DFT results

r²SCAN run on CuIn2SbO6 [R3] finished: reflectance (450 nm) = 12 %, reflectance (550 nm) = 11 %, reflectance (633 nm) = 11 %, reflectance (650 nm) = 11 %
r²SCAN run on PdAuSe4 [C2/m, no. 12] finished: reflectance (450 nm) = 69 %, reflectance (550 nm) = 72 %, reflectance (633 nm) = 72 %, reflectance (650 nm) = 72 %